Computed values

| compound | symmetry | system | theory | remark | result |
|---|---|---|---|---|---|
| LiRbTe | No. 129 | - | EV93 | doubtful | hole effective mass m_h* harmonically averaged over directions 0.902 m0 |
| InCa₂PN₄ | No. 31 | - | GGA-PBEsol | - | hole effective mass m_h* harmonically averaged over directions 2.134 m0 |
| AlScPAs | No. 8 | - | GGA-PBEsol | - | hole effective mass m_h* harmonically averaged over directions 1.238 m0; G_VRH 10.68 GPa; VRH Young's modulus 30.47 GPa; VRH Poisson's ratio 0.426; polycrystalline longitudinal sound velocity 5.188 km/s |
| K₃CsH₄O₄ | No. 1 | - | r²SCAN+D3(BJ) | doubtful | hole effective mass m_h* harmonically averaged over directions 2.896 m0 |
| Be₂Si₂P₃As | No. 5 | - | N12 | - | hole effective mass m_h* harmonically averaged over directions 0.287 m0; G_VRH 75.23 GPa; VRH Young's modulus 182.2 GPa; VRH Poisson's ratio 0.211; polycrystalline longitudinal sound velocity 8.211 km/s |
| Cs4CuBr3 | Cmmm | - | r²SCAN | doubtful | hole effective mass m_h* harmonically averaged over directions 2.613 m0 |
| PdZrSr₂O₆ | No. 225 | - | LDA | doubtful | hole effective mass m_h* harmonically averaged over directions 1.905 m0 |
| TiGeO₄ | No. 119 | (001) plane strained biaxially by -1.2% | r²SCAN | - | hole effective mass m_h* harmonically averaged over directions 2.123 m0 |